{"formula": "Mg3CdTe4", "sg": "P-43m", "case": "B on Mg's site, an ordered alloy", "xc": "DD-RSH-CAM", "distance from the B atom to its nearest neighbour, Te (charge -1) [Å]": 2.39, "displacement of the B atom from the lattice site (charge -1) [Å]": 1.64}
{"formula": "cadmium telluride", "case": "boron dopant on a cadmium site (BCd)", "xc": "HSE06 hybrid DFT", "distance from the B atom to its nearest neighbour, Te (charge +1) [Å]": 2.35, "displacement of the B atom from the lattice site (charge +1) [Å]": 0.03}